DFT results

Within DFT (r2SCAN), Mn$_2$N in P6$_3$/mmc (at 4 gigapascals) is found to have a unit-cell parameter a of 2.595 Å, a lattice constant c of 8.736 Å, a density ρ of 8.076 g/cm3, a mean nearest-neighbour distance of 1.940 Å, a minimum distance from N to its nearest neighbors of 1.940 Å and a maximum first-shell N–neighbour separation r$_{max}$ of 1.940 Å. As measured, Mn2N (phase not stated) at ambient pressure has a density of 6.572 g/cm³ (X-ray density). As measured, Mn2N (ζ, hP3, P63/mmc) at ambient pressure has a = 2.83 Å.
CaB$_2$HfO$_6$ in R$\bar{3}$c ((0001)-plane biaxial strain: -1.2%) was studied in DFT (r2SCAN), where its unit-cell parameter a equals 4.843 Å, its lattice constant c equals 33.11 Å, its density ρ equals 4.981 g/cm3, its mean nearest-neighbour distance equals 1.544 Å, its minimum distance from B to its nearest neighbors equals 1.372 Å and its maximum first-shell B–neighbour separation r$_{max}$ equals 1.372 Å.